Simulation summary

When the H_i-Ti_Hf complex in ordered Hf0.5Zr0.5O2 [Pc, monoclinic] (polar orthorhombic phase, Hf and Zr in alternate (001) planes, charge 0, C1 symmetry, local vibrational mode: the 3rd highest of 3, a bend or wag of H across its bond to O) is calculated with DFT (r2SCAN) (remark: may lie within the host's longitudinal optical band), the ¹⁶O → ¹⁸O isotope shift of the harmonic frequency for an O atom 0.97 Å from the defect H atom is -3.2 cm-1. We ran rev-vdW-DF2 on an ordered monolayer of the sulfonic acid C10H5F17O3S (R-SO3H → RSO3* + H*, R = 1H,1H,2H,2H-perfluorodecyl, H* on a surface anion) on bare rutile GeO2(110) (2.8 molecules per nm², 1 per cell) (remark: this kind of calculation missed its lab check; sensitive to the slab's thickness) and found that its coating thickness t (highest atom of the surface before coating to highest atom of the monolayer, H ignored) is 11.8 Å. When the reaction O-H* + O-SiH(NMe2)2* → (O)2SiH(NMe2)* + HNMe2 (later ligand exchange; following O-H* + SiH(NMe2)3 → O-SiH(NMe2)2* + HNMe2; the grafted Si is bonded to one O of the surface) on hydroxylated monoclinic HfO2(001), with 7.6 bridging OH per nm² (1.06 nm² cell) is calculated with HSE06-D3(BJ)//r²SCAN+rVV10 (remark: not checked against measurements; the by-product is still bonded), the ΔE_r to the adsorbed state, before desorption is 0.21 eV and the gaseous product desorption energy is 0.79 eV. We ran rev-vdW-DF2 on the band of the bend of OH bonded to Hf and Si (2 modes per cell) at the reacting site after the step O-H* + HfCl4 → O-HfCl3* + HCl on Si(111), with one OH on each top Si atom (1.2 nm² cell) (remark: an idealized termination; the product may have lower forms) and found that its intensity-weighted mean harmonic frequency is 1013 cm-1. We ran rev-vdW-DF2 on an ordered monolayer of the phosphonic acid C4H11O3P (R-PO(OH)2 → RPO3H* + ½ H2, R = butyl) on Ru(10-10) (clean surface) (3.49 molecules/nm², 2 per cell) (remark: this kind of calculation missed its lab check; such tilts were far too large) and found that its average tail tilt angle from the surface normal is 38 degrees. We ran ωB97M-V//ωB97X-D3(BJ) on the formation of WO2(GeH2Cl)Cl from WO2Cl2 and GeH2 via gas-phase insertion (remark: this method missed its lab check on transition metals' reaction enthalpies) and found that its ΔH_rxn at 298 K is -122.7 kJ/mol, its Gibbs free energy of reaction at 100 °C and 1 bar is -68.9 kJ/mol, its Gibbs free energy of reaction at 200 °C and 1 bar is -53.5 kJ/mol, its Gibbs free energy of reaction at 300 °C and 1 bar is -38.2 kJ/mol and its Gibbs free energy of reaction at 400 °C and 1 bar is -22.8 kJ/mol. We ran rev-vdW-DF2 on SiHI2 adsorbed on Si-terminated TaSi2(10-12) precovered with 7.9 Br per nm² (1.53 nm² cell) (remark: the surface itself rearranges; the layer has a lower arrangement that the search missed; may include a further rebuilding of the surface) and found that its total net Bader charge summed over the adsorbate atoms is -0.02 e, its Δφ on adsorption is -0.03 eV and its highest harmonic vibrational frequency of the adsorbate is 2174 cm-1. When interstitial H near the interfaces of the Si(110)/SiO2/HfO2 stack (6.5 Å on the Si side of interface 1, the top Si(110) face under SiO2, coordinated by 2 Si at charge +1 and by 1 Si at charge -1) is calculated with hybrid DFT (HSE06) (remark: one site in one model; a metastable level; this method missed its lab check), the Fermi energy relative to the Si VBM at which charge states +1 and 0 are equally stable is 0.99 eV, the trap level depth E_c − E_t for the +1/0 transition, relative to E_c of silicon is 0.14 eV, the (+1/0) charge transition level above the a-SiO2 VBM is 4.54 eV, the E_C − E_t (+1/0, a-SiO2) is 2.93 eV, the (+1/0) charge transition level above the a-HfO2 VBM is 3.86 eV and the E_C − E_t (+1/0, a-HfO2) is 1.70 eV.